Computed values

1. H-terminated Si(001)-(2×1) except at the reaction site, reaction SiF4(g) → SiF3* + F* (dissociative adsorption) at neighbouring atoms of two dimers in one row (bare Si and bare Si), lateral cell area of 2.36 nm²: HSE06-D3(BJ)//r2SCAN+rVV10 (remark: not checked against measurements) E<sub>ads</sub> of the unreacted molecule (negative = bound) -0.29 eV, E<sub>rxn</sub> (product vs. separated reactants) -2.15 eV
2. hydroxylated α-cristobalite SiO<sub>2</sub>(101) with 4.9 single silanols per nm², reaction O-VOCl2* + H2O → O-VCl2(OH)2* (addition across a double bond; following O-H* + VOCl3 → O-VOCl2* + HCl; the grafted V is bonded to one O of the surface), lateral cell area of 1.63 nm²: ωB97M-V//r2SCAN+rVV10 (remark: not checked against measurements) E<sub>ads</sub> of the unreacted molecule (negative = bound) -0.67 eV, E<sub>rxn</sub> (product vs. separated reactants) 0.68 eV, reaction energy at the most stable site found, from separated reactants to product 0.43 eV
3. β-phase Si<sub>3</sub>N<sub>4</sub>(0001) at coverages of 6.0 NH<sub>2</sub> nm⁻² and 6.0 NH nm⁻², reaction N-H* + GeMe4 → N-GeMe3* + CH4 (first ligand exchange), lateral cell size 1.50 nm²: rev-vdW-DF2//r2SCAN+rVV10 (remark: not checked against measurements) binding energy of the reactant to the surface (negative if bound) -0.38 eV, E<sub>rxn</sub> (non-interacting reactants to non-interacting products) -0.54 eV, reaction energy ΔE from non-interacting reactants to adsorbed products, desorption not included -0.67 eV, gaseous product desorption energy 0.14 eV
4. H-covered Ge(110) with one adatom bound to each topmost Ge, etch step (*Ge)(*GeH)2Ge• + CH3F(g) → (*Ge)(*GeH)2GeF + CH3(g) (the dangling bond taking F from CH3F), 1.36 nm² slab model: HSE06-D3(BJ)//r2SCAN+rVV10 with a ωB97M-V cluster correction (remark: not checked against measurements) adsorption energy ΔE<sub>ads</sub> of the unreacted species (more negative = more strongly bound) -0.15 eV, E<sub>rxn</sub> (non-interacting products minus non-interacting reactants) 0.05 eV, adsorbed product complex energy with respect to the isolated reactants -0.08 eV, desorption energy of the gas-phase product 0.13 eV